Relaxed structures from a DFT study of Ti on Si's site next to interstitial O in SiC (P63mc)

They can include metastable forms and reference structures, such as a clean host or a free molecule. Learned potentials proposed many of the starting structures, and made any amorphous part.

A periodic cell (C200OSi199Ti, charge +1, net moment 1 μB), relaxed in HSE06:
401
Lattice="15.3642 0 0 -7.6821 13.3058 0 0 0 20.1129" pbc="T T T"
Si 3.074 0.001 0.02
C 6.167 0.008 1.867
C 9.226 0.004 1.878
C 12.29 0.002 1.88
C 15.354 0.002 1.88
C -1.536 2.662 1.884
C 1.525 2.672 1.87
C 4.626 2.676 1.867
C 7.689 2.666 1.881
C 10.758 2.664 1.883
C -3.072 5.323 1.884
C -0.002 5.324 1.882
C 3.073 5.324 1.884
C 6.153 5.328 1.878
C 9.222 5.324 1.883
C -4.609 7.984 1.884
C -1.536 7.981 1.882
C 1.535 7.983 1.884
C 4.608 7.983 1.883
C 7.683 7.982 1.88
C -3.069 10.63 1.87
C 0.001 10.644 1.884
C 3.072 10.644 1.883
C 6.143 10.643 1.884
C 9.215 10.635 1.88
C 3.077 0.003 1.962
Si -0.003 1.775 2.509
Si 3.078 1.838 2.481
Si 6.156 1.781 2.502
Si 9.225 1.776 2.51
Si 12.292 1.775 2.511
Si -1.537 4.437 2.512
Si 1.532 4.444 2.511
Si 7.687 4.44 2.51
Si 10.757 4.437 2.512
Si 4.618 4.451 2.505
Si -3.072 7.096 2.512
Si -0.001 7.096 2.511
Si 3.072 7.098 2.511
Si 6.146 7.099 2.508
Si 9.219 7.097 2.511
Si -1.531 9.75 2.511
Si 7.674 9.749 2.511
Si -4.61 9.755 2.509
Si 1.537 9.756 2.511
Si 4.605 9.756 2.511
Si -6.188 12.395 2.507
Si -3.015 12.392 2.481
Si 0.018 12.419 2.505
Si 3.075 12.418 2.508
Si 6.134 12.416 2.511
C 3.087 1.949 4.341
C -2.915 12.344 4.34
C -0.002 1.77 4.407
C 6.16 1.783 4.401
C 9.228 1.777 4.405
C 12.292 1.773 4.406
C -1.537 4.436 4.406
C 7.689 4.443 4.405
C 10.758 4.437 4.406
C 1.524 4.455 4.406
C 4.629 4.474 4.397
C -3.073 7.096 4.406
C -0.001 7.096 4.404
C 3.069 7.098 4.404
C 6.143 7.103 4.399
C 9.218 7.098 4.406
C -1.525 9.738 4.406
C 7.661 9.734 4.402
C -4.614 9.758 4.407
C 1.536 9.754 4.404
C 4.6 9.753 4.403
C -6.265 12.35 4.392
C 0.043 12.417 4.397
C 3.077 12.414 4.399
C 6.114 12.413 4.402
Ti 3.118 0.026 4.765
Si 6.215 0.005 5.013
Si 9.244 0.003 5.023
Si 12.277 -0.001 5.026
Si 1.521 2.687 5.019
Si 4.649 2.719 5.013
Si 7.701 2.673 5.026
Si 10.761 2.666 5.028
Si 13.823 2.663 5.027
Si -3.073 5.323 5.027
Si -0.007 5.331 5.026
Si 3.073 5.329 5.024
Si 6.16 5.343 5.023
Si 9.225 5.326 5.028
Si -1.533 7.974 5.026
Si 1.534 7.983 5.025
Si 4.604 7.982 5.024
Si 7.674 7.972 5.026
Si 10.754 7.979 5.027
Si -3.059 10.619 5.019
Si 0.006 10.642 5.024
Si 3.069 10.642 5.024
Si 6.131 10.636 5.024
Si 9.187 10.606 5.03
Si 7.633 13.298 5.03
O 3.752 0.392 6.553
C 6.267 0.016 6.911
C 9.256 -0.001 6.91
C 1.545 2.644 6.912
C 7.71 2.678 6.916
C 10.766 2.665 6.916
C 13.827 2.659 6.917
C 4.683 2.758 6.911
C -3.069 5.325 6.914
C -0.001 5.322 6.914
C 3.072 5.316 6.912
C 9.227 5.33 6.916
C 6.163 5.356 6.91
C -1.537 7.983 6.914
C 1.531 7.981 6.912
C 4.598 7.978 6.912
C 7.663 7.964 6.913
C 10.752 7.984 6.917
C -0.007 10.647 6.912
C 3.062 10.638 6.912
C 6.118 10.629 6.912
C 9.146 10.564 6.919
C -3.084 10.661 6.912
C 4.583 13.3 6.913
C 7.576 13.284 6.919
C -5.025 13.066 7.05
Si 7.769 0.903 7.549
Si 10.762 0.891 7.548
Si -0.005 3.555 7.545
Si 6.202 3.616 7.549
Si 9.241 3.561 7.546
Si 12.295 3.554 7.546
Si -1.537 6.21 7.547
Si 1.536 6.209 7.543
Si 4.609 6.21 7.543
Si 7.689 6.214 7.548
Si 10.762 6.21 7.546
Si -3.07 8.863 7.545
Si -0.001 8.871 7.543
Si 3.066 8.867 7.542
Si 6.131 8.858 7.544
Si 1.537 11.531 7.543
Si 4.591 11.526 7.544
Si 1.334 0.912 7.595
Si 13.767 0.885 7.551
Si 4.919 1.066 7.569
Si 3.087 3.548 7.551
Si 9.186 8.82 7.551
Si -4.689 11.344 7.595
Si -1.53 11.544 7.551
Si 7.637 11.506 7.554
C 4.614 0.89 9.391
C 7.693 0.893 9.438
C 10.753 0.89 9.439
C 13.812 0.886 9.442
C -0.003 3.549 9.435
C 3.07 3.544 9.438
C 6.156 3.555 9.438
C 9.225 3.552 9.437
C 12.292 3.551 9.437
C -1.537 6.21 9.437
C 1.535 6.208 9.434
C 4.608 6.206 9.435
C 7.683 6.207 9.439
C 10.757 6.209 9.437
C -3.074 8.868 9.435
C -0.002 8.871 9.434
C 3.069 8.869 9.434
C 6.14 8.865 9.437
C 9.21 8.857 9.442
C -1.542 11.532 9.438
C 1.533 11.533 9.435
C 4.602 11.53 9.437
C 7.671 11.525 9.444
C 1.5 0.892 9.462
C -4.623 11.498 9.462
Si -4.624 13.298 10.026
Si 9.224 -0.001 10.065
Si 1.527 2.671 10.072
Si 4.611 2.675 10.059
Si 7.692 2.668 10.064
Si 10.758 2.663 10.062
Si 13.822 2.662 10.062
Si -3.072 5.323 10.061
Si -0.002 5.324 10.059
Si 3.071 5.324 10.059
Si 6.147 5.328 10.065
Si 9.221 5.324 10.062
Si -1.536 7.982 10.059
Si 1.534 7.983 10.057
Si 4.604 7.981 10.059
Si 7.674 7.977 10.066
Si 10.753 7.979 10.062
Si -3.069 10.632 10.072
Si 0 10.643 10.059
Si 3.067 10.642 10.059
Si 6.132 10.637 10.063
Si 9.195 10.625 10.078
Si -1.524 13.301 10.059
Si 4.599 13.302 10.066
Si 7.653 13.296 10.078
C 3.074 0.001 11.917
C 6.144 0.003 11.937
C 9.218 -0.001 11.946
C -1.538 2.661 11.945
C 1.534 2.662 11.949
C 4.611 2.658 11.937
C 7.684 2.663 11.945
C 10.756 2.662 11.945
C -3.073 5.322 11.944
C -0.001 5.321 11.943
C 3.071 5.32 11.943
C 6.145 5.323 11.946
C 9.219 5.323 11.945
C -4.611 7.983 11.945
C -1.538 7.984 11.943
C 1.534 7.982 11.942
C 4.606 7.981 11.944
C 7.678 7.982 11.948
C -3.074 10.643 11.949
C -0.003 10.645 11.943
C 3.069 10.643 11.944
C 6.14 10.642 11.947
C 4.605 13.303 11.948
C 9.211 10.64 11.953
C 7.674 13.302 11.953
Si -0.004 1.774 12.577
Si 3.072 1.773 12.567
Si 6.148 1.776 12.572
Si 9.22 1.774 12.575
Si 12.29 1.773 12.575
Si -1.538 4.435 12.574
Si 1.535 4.437 12.576
Si 4.608 4.436 12.572
Si 7.683 4.437 12.575
Si 10.755 4.436 12.574
Si -3.074 7.096 12.574
Si -0.002 7.096 12.573
Si 3.07 7.096 12.573
Si 6.142 7.096 12.576
Si 9.216 7.096 12.575
Si -4.612 9.755 12.577
Si -1.536 9.756 12.576
Si 1.534 9.756 12.573
Si 4.604 9.755 12.575
Si 7.674 9.754 12.581
Si -6.147 12.418 12.569
Si -3.075 12.419 12.567
Si 0 12.418 12.572
Si 3.07 12.416 12.576
Si 6.138 12.414 12.581
C -0.001 1.774 14.465
C 3.073 1.772 14.459
C 6.146 1.774 14.461
C 9.219 1.774 14.463
C 12.291 1.773 14.464
C -1.537 4.435 14.464
C 1.536 4.435 14.465
C 4.608 4.433 14.462
C 7.682 4.436 14.463
C 10.755 4.436 14.464
C -3.074 7.097 14.464
C -0.001 7.096 14.463
C 3.071 7.096 14.463
C 6.143 7.096 14.465
C 9.217 7.097 14.464
C -4.611 9.757 14.465
C -1.538 9.758 14.465
C 1.534 9.757 14.463
C 4.607 9.756 14.465
C 7.68 9.758 14.469
C -6.144 12.42 14.46
C -3.075 12.42 14.459
C -0.003 12.419 14.462
C 3.071 12.417 14.465
C 6.144 12.417 14.469
Si 0 0 15.086
Si 3.073 0 15.084
Si 6.144 0.001 15.084
Si 9.218 0 15.084
Si 12.289 -0.001 15.087
Si -1.538 2.661 15.085
Si 1.536 2.66 15.085
Si 4.609 2.66 15.084
Si 7.683 2.662 15.083
Si 10.755 2.662 15.085
Si -3.073 5.322 15.085
Si -0.001 5.323 15.085
Si 3.072 5.322 15.084
Si 6.145 5.322 15.084
Si 9.219 5.323 15.085
Si -4.61 7.983 15.085
Si -1.537 7.983 15.085
Si 1.535 7.983 15.084
Si 4.607 7.983 15.086
Si 7.68 7.983 15.087
Si -6.146 10.645 15.086
Si -3.075 10.645 15.085
Si -0.001 10.645 15.084
Si 3.071 10.644 15.086
Si 6.143 10.643 15.089
C 0.002 0 16.973
C 3.073 0 16.971
C 6.144 0.001 16.971
C 9.219 0 16.968
C 12.291 0 16.971
C -1.537 2.661 16.969
C 1.537 2.659 16.972
C 4.609 2.66 16.971
C 7.683 2.662 16.966
C 10.755 2.662 16.969
C -3.073 5.323 16.97
C 0 5.323 16.969
C 3.073 5.323 16.969
C 6.145 5.323 16.968
C 9.219 5.323 16.969
C -4.61 7.983 16.969
C -1.536 7.984 16.969
C 1.536 7.983 16.97
C 4.608 7.983 16.971
C 7.682 7.984 16.971
C -6.145 10.647 16.973
C -3.075 10.647 16.972
C 0 10.645 16.969
C 3.072 10.644 16.971
C 6.144 10.644 16.972
Si 1.539 0.886 17.602
Si 4.607 0.886 17.601
Si 7.684 0.889 17.593
Si 10.755 0.888 17.596
Si 13.827 0.888 17.597
Si -0.002 3.549 17.595
Si 3.073 3.55 17.596
Si 6.148 3.55 17.593
Si 9.22 3.549 17.596
Si 12.291 3.549 17.598
Si -1.537 6.21 17.597
Si 1.536 6.21 17.597
Si 4.609 6.21 17.597
Si 7.683 6.21 17.596
Si 10.755 6.21 17.598
Si -3.073 8.869 17.595
Si 0 8.871 17.597
Si 3.072 8.87 17.598
Si 6.145 8.87 17.599
Si 9.219 8.87 17.597
Si -4.61 11.535 17.602
Si -1.535 11.532 17.596
Si 1.536 11.532 17.597
Si 4.608 11.532 17.599
Si 7.68 11.531 17.599
C 1.54 0.885 19.503
C 4.608 0.886 19.501
C 7.687 0.891 19.483
C 10.757 0.889 19.487
C 13.827 0.889 19.488
C 3.074 3.55 19.487
C 12.292 3.55 19.489
C -0.003 3.55 19.485
C 6.152 3.551 19.483
C 9.222 3.55 19.488
C -1.536 6.21 19.489
C 1.536 6.21 19.489
C 4.61 6.209 19.489
C 7.685 6.21 19.487
C 10.756 6.21 19.489
C -3.073 8.868 19.485
C 0 8.871 19.489
C 3.072 8.871 19.49
C 6.145 8.87 19.49
C 9.219 8.87 19.488
C -4.609 11.536 19.503
C -1.535 11.532 19.487
C 1.537 11.533 19.489
C 4.609 11.532 19.49
C 7.681 11.531 19.491
Si 6.156 0.003 20.098
Si 9.222 0.002 20.105
Si 12.291 0.001 20.107
Si 15.359 0 20.107
Si -1.537 2.663 20.109
Si 1.532 2.668 20.101
Si 4.617 2.669 20.098
Si 7.687 2.664 20.105
Si 10.757 2.663 20.109
Si -3.072 5.323 20.11
Si -0.001 5.324 20.108
Si 3.073 5.324 20.108
Si 6.149 5.325 20.105
Si 9.221 5.324 20.109
Si -4.609 7.983 20.109
Si -1.536 7.983 20.108
Si 1.536 7.984 20.11
Si 4.608 7.984 20.109
Si 7.682 7.983 20.107
Si -3.07 10.638 20.101
Si 0.001 10.644 20.108
Si 3.072 10.644 20.109
Si 6.143 10.644 20.11
Si 9.216 10.641 20.107

A periodic cell (C200OSi199Ti), relaxed in HSE06:
401
Lattice="15.3642 0 0 -7.6821 13.3058 0 0 0 20.1129" pbc="T T T"
Si 6.145 0 -0.001
Si 6.146 5.324 0
Si 4.61 7.984 0
Si 7.681 7.983 -0.001
Si 10.752 7.984 -0.001
Si -3.074 10.644 0.001
Si -0.001 10.645 -0.001
Si 9.217 10.642 -0.001
C 1.537 2.659 1.873
C 4.609 2.662 1.881
C 7.676 2.661 1.882
C 10.741 2.662 1.866
C 13.819 2.656 1.869
C -0.002 5.324 1.873
C 3.074 5.324 1.881
C 6.144 5.322 1.887
C 9.213 5.322 1.883
C 12.283 5.324 1.874
C -1.541 7.985 1.879
C 1.537 7.984 1.881
C 4.608 7.982 1.887
C 7.679 7.982 1.886
C 10.751 7.983 1.884
C -3.076 10.643 1.886
C -0.003 10.643 1.885
C 3.069 10.64 1.882
C 6.143 10.641 1.883
C 9.216 10.642 1.884
C -4.611 13.301 1.879
C -1.54 13.304 1.885
C 1.531 13.303 1.879
C 4.603 13.294 1.866
C 7.679 13.298 1.874
Si -0.002 1.767 2.485
Si 3.076 1.769 2.497
Si 6.142 1.773 2.512
Si 9.209 1.771 2.504
Si 12.269 1.762 2.472
Si -1.544 4.437 2.485
Si 1.537 4.436 2.494
Si 4.608 4.435 2.513
Si 7.679 4.434 2.513
Si 10.749 4.433 2.504
Si -3.077 7.097 2.507
Si -0.003 7.102 2.497
Si 3.071 7.096 2.513
Si 6.144 7.096 2.515
Si 9.215 7.095 2.514
Si -4.612 9.756 2.514
Si -1.54 9.757 2.513
Si 1.533 9.756 2.512
Si 4.606 9.756 2.513
Si 7.679 9.756 2.514
Si -6.148 12.416 2.507
Si -3.076 12.417 2.513
Si -0.005 12.417 2.512
Si 3.065 12.413 2.504
Si 6.141 12.415 2.504
C 12.246 1.748 4.341
C -0.006 1.767 4.368
C 3.081 1.764 4.383
C 6.139 1.771 4.404
C 9.201 1.768 4.394
C -1.546 4.434 4.368
C 1.536 4.435 4.383
C 4.605 4.434 4.406
C 7.678 4.433 4.405
C 10.749 4.431 4.396
C -3.077 7.097 4.398
C -0.005 7.109 4.383
C 3.069 7.094 4.406
C 6.143 7.095 4.407
C 9.215 7.095 4.406
C -4.613 9.756 4.405
C -1.542 9.756 4.406
C 1.53 9.754 4.404
C 4.605 9.755 4.405
C 7.678 9.756 4.406
C -6.148 12.416 4.398
C -3.078 12.416 4.406
C -0.008 12.414 4.404
C 3.058 12.408 4.394
C 6.139 12.417 4.396
Si 13.773 2.63 4.91
Si 1.549 2.648 4.965
Si 4.606 2.659 5.024
Si 7.673 2.658 5.024
Si 10.736 2.651 5.004
Si -0.005 5.341 4.965
Si 3.069 5.321 5.025
Si 6.143 5.321 5.028
Si 9.215 5.32 5.025
Si 12.288 5.322 5.01
Si -1.542 7.983 5.024
Si 1.532 7.982 5.024
Si 4.606 7.982 5.028
Si 7.68 7.982 5.028
Si 10.752 7.982 5.026
Si -3.077 10.642 5.028
Si -0.006 10.641 5.027
Si 3.065 10.639 5.024
Si 6.141 10.644 5.025
Si 9.215 10.643 5.026
Si -4.613 13.302 5.024
Si -1.542 13.303 5.027
Si 1.527 13.301 5.021
Si 4.591 13.295 5.004
Si 7.68 13.303 5.01
C 13.742 2.612 6.743
C 0.002 0 6.896
C 3.064 0.005 6.914
C 10.73 2.65 6.887
C 1.542 2.657 6.853
C 4.598 2.66 6.912
C 7.67 2.658 6.909
C -3.073 5.325 6.896
C -0.001 5.33 6.853
C 3.068 5.32 6.918
C 6.142 5.321 6.915
C 9.217 5.32 6.912
C -1.537 7.975 6.914
C 1.529 7.975 6.912
C 4.606 7.982 6.915
C 7.681 7.983 6.914
C 10.754 7.983 6.911
C -3.077 10.643 6.915
C -0.006 10.64 6.913
C 3.063 10.637 6.909
C 6.142 10.645 6.912
C 9.217 10.645 6.911
C -1.544 13.304 6.913
C 1.526 13.3 6.908
C 4.587 13.291 6.887
Si -0.06 3.514 7.147
Si 1.525 0.898 7.538
Si 4.604 0.887 7.544
Si 7.675 0.884 7.541
Si 10.744 0.881 7.531
Si 13.809 0.863 7.494
Si 3.063 3.548 7.544
Si 6.139 3.546 7.543
Si 9.207 3.543 7.537
Si 12.261 3.545 7.494
Si -1.533 6.195 7.538
Si 1.531 6.202 7.544
Si 4.608 6.209 7.546
Si 7.681 6.209 7.543
Si 10.755 6.209 7.541
Si -3.074 8.867 7.543
Si -0.003 8.867 7.544
Si 3.067 8.866 7.543
Si 6.144 8.871 7.543
Si 9.218 8.871 7.542
Si -4.613 11.534 7.543
Si -1.54 11.53 7.543
Si 1.53 11.528 7.541
Si 4.599 11.525 7.537
Si 7.681 11.532 7.541
O -0.441 3.294 8.706
C 13.815 0.755 9.371
C 1.535 0.911 9.442
C 4.612 0.888 9.437
C 7.678 0.886 9.434
C 10.747 0.883 9.426
C 3.107 3.547 9.443
C 9.193 3.548 9.431
C 6.151 3.55 9.435
C 12.17 3.604 9.371
C -1.517 6.197 9.442
C 1.552 6.24 9.443
C 4.614 6.213 9.438
C 7.684 6.212 9.434
C 10.751 6.227 9.434
C -3.069 8.871 9.437
C 0.001 8.873 9.437
C 3.077 8.875 9.435
C 6.149 8.871 9.434
C 9.221 8.872 9.434
C -4.608 11.535 9.437
C -1.537 11.532 9.436
C 1.533 11.53 9.434
C 4.596 11.51 9.431
C 7.696 11.52 9.434
C 0.165 3.644 9.906
Si 10.724 2.663 10.049
Si 4.594 13.279 10.049
Si 3.076 0.003 10.062
Ti 13.78 2.634 10.068
Si 4.632 2.66 10.063
Si 7.676 2.66 10.057
Si 3.081 5.328 10.064
Si 6.15 5.324 10.057
Si 9.22 5.324 10.054
Si 12.283 5.331 10.052
Si -4.61 7.99 10.058
Si -1.532 7.986 10.062
Si 1.547 8.004 10.063
Si 4.613 7.987 10.057
Si 7.685 7.986 10.055
Si -6.141 10.641 10.058
Si -3.071 10.646 10.058
Si -0.001 10.647 10.058
Si 3.068 10.64 10.057
Si 6.147 10.645 10.054
Si -1.536 13.304 10.058
Si 1.532 13.304 10.054
Si 7.685 13.295 10.052
Si 1.652 2.639 10.193
Si 0.038 5.434 10.193
C 0.006 0.01 11.945
C 6.149 0.001 11.945
C 9.221 0.002 11.942
C 12.292 0.003 11.942
C 7.687 2.662 11.944
C 10.757 2.661 11.942
C -3.062 5.323 11.945
C 6.152 5.325 11.944
C 9.225 5.324 11.941
C -4.604 7.987 11.945
C 4.614 7.988 11.944
C 7.687 7.987 11.942
C -6.141 10.648 11.945
C -3.07 10.647 11.944
C 0.003 10.648 11.945
C 3.076 10.649 11.944
C 6.15 10.65 11.941
C 3.081 0.004 11.952
C 1.593 2.653 12.048
C 4.624 2.661 11.954
C 3.081 5.328 11.953
C 0.021 5.376 12.048
C -1.53 7.989 11.952
C 1.543 7.997 11.954
C -1.529 2.666 12.095
Si 0.017 1.78 12.613
Si 3.11 1.765 12.626
Si 6.157 1.775 12.577
Si 9.223 1.776 12.572
Si 12.288 1.773 12.601
Si -1.523 4.447 12.613
Si 1.557 4.448 12.62
Si 4.619 4.437 12.579
Si 7.689 4.437 12.571
Si 10.763 4.436 12.572
Si -3.068 7.099 12.576
Si 0.01 7.134 12.626
Si 3.079 7.105 12.579
Si 6.151 7.1 12.571
Si 9.223 7.098 12.57
Si -4.606 9.76 12.574
Si -1.535 9.763 12.575
Si 1.543 9.768 12.577
Si 4.614 9.763 12.571
Si 7.686 9.761 12.57
Si -6.141 12.422 12.576
Si -3.068 12.418 12.575
Si 0.004 12.421 12.573
Si 3.076 12.422 12.572
Si 6.15 12.426 12.572
C 0.018 1.769 14.5
C 3.096 1.768 14.502
C 6.154 1.775 14.469
C 9.221 1.776 14.464
C 12.284 1.77 14.489
C 1.546 4.441 14.5
C 4.615 4.436 14.471
C 7.687 4.437 14.463
C 10.761 4.437 14.466
C -1.532 4.454 14.5
C -3.069 7.102 14.469
C 0.005 7.12 14.502
C 3.076 7.101 14.471
C 6.149 7.099 14.463
C 9.222 7.099 14.462
C -4.606 9.76 14.465
C -1.534 9.763 14.467
C 1.541 9.765 14.469
C 4.613 9.761 14.463
C 7.685 9.76 14.462
C -6.14 12.42 14.469
C -3.068 12.419 14.467
C 0.003 12.421 14.465
C 3.075 12.421 14.464
C 6.15 12.423 14.466
Si 6.15 0.001 15.087
Si 9.222 0.002 15.084
Si 12.292 -0.001 15.092
Si -1.532 2.664 15.088
Si 1.55 2.66 15.107
Si 4.623 2.663 15.101
Si 7.687 2.663 15.086
Si 10.754 2.663 15.092
Si -3.071 5.329 15.097
Si 0.005 5.336 15.107
Si 3.082 5.328 15.099
Si 6.151 5.325 15.086
Si 9.223 5.324 15.083
Si -4.607 7.986 15.085
Si -1.537 7.994 15.099
Si 1.545 7.996 15.101
Si 4.614 7.988 15.086
Si 7.686 7.986 15.083
Si -6.142 10.646 15.085
Si -3.07 10.647 15.088
Si 0.003 10.649 15.087
Si 3.077 10.649 15.086
Si 6.149 10.648 15.083
Si -7.675 13.304 15.097
Si -4.601 13.301 15.099
C 6.147 0.001 16.973
C 9.219 0.001 16.97
C -1.535 2.663 16.976
C 1.543 2.663 16.987
C 4.617 2.664 16.982
C 7.684 2.663 16.971
C 10.753 2.664 16.975
C -3.075 5.327 16.979
C 0.004 5.328 16.987
C 3.08 5.327 16.981
C 6.149 5.325 16.972
C 9.219 5.325 16.969
C -4.609 7.986 16.971
C -1.538 7.988 16.981
C 1.542 7.989 16.982
C 4.613 7.986 16.972
C 7.684 7.985 16.97
C -6.144 10.644 16.971
C -3.072 10.646 16.973
C 0.001 10.646 16.973
C 3.075 10.646 16.971
C 6.148 10.645 16.969
C -7.679 13.302 16.979
C -4.606 13.302 16.981
C 4.611 13.303 16.975
Si 1.539 0.885 17.604
Si 4.612 0.888 17.603
Si 7.683 0.889 17.599
Si 10.755 0.888 17.597
Si 13.829 0.887 17.598
Si 0.002 3.55 17.602
Si 3.079 3.551 17.606
Si 6.151 3.552 17.603
Si 9.218 3.552 17.598
Si 12.292 3.55 17.598
Si -1.537 6.213 17.604
Si 1.542 6.213 17.606
Si 4.615 6.213 17.603
Si 7.684 6.212 17.599
Si 10.753 6.212 17.601
Si -3.075 8.873 17.603
Si 0.002 8.873 17.603
Si 3.078 8.874 17.603
Si 6.148 8.872 17.599
Si 9.219 8.871 17.599
Si -4.609 11.529 17.603
Si -1.536 11.533 17.601
Si 1.538 11.533 17.599
Si 4.612 11.53 17.598
Si 7.683 11.529 17.601
C 1.536 0.885 19.492
C 4.609 0.887 19.493
C 7.68 0.888 19.49
C 10.752 0.886 19.486
C 13.826 0.884 19.487
C -0.001 3.548 19.49
C 12.288 3.549 19.487
C 3.075 3.55 19.494
C 6.147 3.551 19.492
C 9.213 3.551 19.487
C -1.539 6.211 19.492
C 1.539 6.211 19.494
C 4.612 6.211 19.493
C 7.681 6.211 19.491
C 10.75 6.212 19.49
C -3.076 8.872 19.493
C 0 8.871 19.493
C 3.075 8.871 19.492
C 6.146 8.87 19.491
C 9.217 8.87 19.491
C -4.61 11.529 19.493
C -1.538 11.531 19.492
C 1.536 11.531 19.49
C 4.609 11.526 19.487
C 7.681 11.527 19.49
Si 9.216 -0.001 20.108
Si 1.537 2.661 20.104
Si 4.611 2.663 20.11
Si 7.68 2.662 20.11
Si 10.748 2.663 20.1
Si 13.825 2.66 20.1
Si 0 5.324 20.104
Si 3.076 5.325 20.11
Si 9.215 5.324 20.11
Si 12.286 5.324 20.104
Si -1.539 7.985 20.109
Si 1.538 7.985 20.11
Si 3.072 10.643 20.11
Si 6.145 10.642 20.11
Si -4.609 13.303 20.109
Si 4.607 13.3 20.1
Si 7.681 13.301 20.104
